Calculated properties

With PBEsol on HSE06 geometries, we obtain for a Cu_Ti center in anatase (O2Ti) (charge +2, spin 5/2, about Cs symmetry, nucleus: Ti with 6 O at 1.83 to 2.32 Å, 3.33 Å from the atom with the most spin) (remark: not checked against measurements; a lower, rearranged state exists) a quadrupole coupling eQVzz/h of ⁴⁷Ti of 36.6 MHz.